Calculated properties

| crystal | case | functional | remark | mean cation Bader charge in cation plane 1 [e] | mean cation Bader charge in cation plane 2 [e] | mean cation Bader charge in cation plane 3 [e] | mean cation Bader charge in cation plane 4 [e] | mean cation Bader charge in cation plane 5 [e] | mean cation Bader charge in cation plane 6 [e] |
|---|---|---|---|---|---|---|---|---|---|
| a shorted capacitor of polar (Pca21) Hf0.5Zr0.5O2 (111) between Ru(0001) electrodes | 6 cation planes thick, ordered alloy, hcp Ru strained to fit the film, abrupt single-domain model, polarization counted from cubic fluorite, with 1/2 H added for each outermost cation at its top interface, polarized away from the top interface, planes counted from the interface that the polarization points away from | r²SCAN+rVV10 | not checked against measurements | 2.60 | 2.67 | 2.67 | 2.67 | 2.67 | 2.52 |
| shorted thin-film capacitor of wurtzite-structured Al0.67Sc0.33N(0001) with Ti-terminated TiN(111) as top and bottom electrodes | 8 cation planes thick, ordered alloy with zigzag chains of the rarer cation, rock-salt TiN strained to fit the film, abrupt single-domain model, with 2/3 N added for each outermost cation at its top interface, polarized toward the top interface, planes counted from the interface that the polarization points away from | r²SCAN+rVV10 | not checked against measurements; the electrode is strained by up to 5.6% | 2.14 | 2.23 | 2.23 | 2.23 | 2.22 | 2.23 |
| a shorted capacitor of polar (Pca21) Hf0.5Zr0.5O2 (001) between C-ended TaC(111) electrodes | 8 cation planes thick, ordered alloy, rock-salt TaC strained to fit the film, single domain, polarization counted from cubic fluorite, planes counted from the interface that the polarization points away from | r²SCAN+rVV10 | not checked against measurements; an electrode reconstructed; an interface reacted | 2.57 | 2.67 | 2.67 | 2.67 | 2.67 | 2.67 |
| shorted thin-film capacitor of wurtzite-structured Al0.75Sc0.25N(0001) with C-terminated TaC(111) as top and bottom electrodes | 8 cation planes thick, ordered alloy with zigzag chains of the rarer cation, rock-salt TaC strained to fit the film, abrupt single-domain model, planes counted from the interface that the polarization points away from | r²SCAN+rVV10 | not checked against measurements | 2.23 | 2.25 | 2.26 | 2.26 | 2.26 | 2.26 |
| shorted thin-film capacitor of wurtzite-structured Al0.67Sc0.33N(0001) with Si-terminated CoSi2(111) as top and bottom electrodes | 8 cation planes thick, ordered alloy with zigzag chains of the rarer cation, fluorite-type CoSi2 strained to fit the film, abrupt single-domain model, planes counted from the interface that the polarization points away from | r²SCAN+rVV10 | not checked against measurements; an electrode reconstructed | 2.21 | 2.23 | 2.23 | 2.23 | 2.23 | 2.23 |
| shorted PbTiO3 FeCAP (P4mm phase, (001) orientation) with RuO2-terminated SrRuO3(001) on both sides | 17 cation planes thick, ending in PbO, cubic perovskite SrRuO3 strained to fit the film, abrupt single-domain model, with Sr in place of all the outermost cations at its top interface, polarized away from the top interface, planes counted from the interface that the polarization points away from | r²SCAN+rVV10 | not checked against measurements | 1.62 | 2.31 | 1.44 | 2.32 | 1.44 | 2.32 |
| short-circuited capacitor of tetragonal P4mm PbTiO3(001) with Ni-terminated NiAl(001) electrodes | 17 cation planes thick, ending in TiO2, CsCl-type NiAl strained to fit the film, abrupt single-domain model, planes counted from the interface that the polarization points away from | r²SCAN+rVV10 | not checked against measurements | 2.22 | 1.44 | 2.30 | 1.43 | 2.30 | 1.43 |
| short-circuited RuO2(100)/Hf0.5Zr0.5O2(001)/RuO2(100) capacitor with a polar Pca2_1 film and O-terminated electrodes | 8 cation planes thick, ordered alloy, rutile RuO2 strained to fit the film, abrupt single-domain model, polarization counted from cubic fluorite, planes counted from the interface that the polarization points away from | r²SCAN+rVV10 | not checked against measurements; the film became distorted at an interface | 2.65 | 2.67 | 2.67 | 2.67 | 2.67 | 2.67 |
| w-Al0.67Sc0.33N(0001) capacitor (Ir(111) electrodes, shorted, V = 0) | 8 cation planes thick, ordered alloy with zigzag chains of the rarer cation, fcc Ir strained to fit the film, abrupt single-domain model, planes counted from the interface that the polarization points away from | r²SCAN+rVV10 | not checked against measurements | 2.21 | 2.23 | 2.23 | 2.23 | 2.23 | 2.23 |
| shorted thin-film capacitor of wurtzite-structured Al0.67Sc0.33N(0001) with N-terminated HfN(111) as top and bottom electrodes | 8 cation planes thick, ordered alloy with zigzag chains of the rarer cation, rock-salt HfN strained to fit the film, abrupt single-domain model, planes counted from the interface that the polarization points away from | r²SCAN+rVV10 | not checked against measurements; an electrode reconstructed | 2.23 | 2.23 | 2.23 | 2.23 | 2.23 | 2.23 |
| ferroelectric orthorhombic (Pca2_1) Hf0.5Zr0.5O2(001) sandwiched between short-circuited Mo(001) electrodes | 8 cation planes thick, ordered alloy, bcc Mo strained to fit the film, abrupt single-domain model, polarization counted from cubic fluorite, planes counted from the interface that the polarization points away from | r²SCAN+rVV10 | not checked against measurements; the electrode is strained by up to 5.6% | 2.50 | 2.67 | 2.67 | 2.67 | 2.67 | 2.67 |
| shorted TiN/BaTiO3/TiN ferroelectric capacitor (tetragonal P4mm film, all layers (001)-oriented) | 17 cation planes thick, ending in TiO2, rock-salt TiN strained to fit the film, abrupt single-domain model, planes counted from the interface that the polarization points away from | r²SCAN+rVV10 | not checked against measurements; the electrode is strained by up to 6.1% | 2.18 | 1.57 | 2.29 | 1.56 | 2.29 | 1.56 |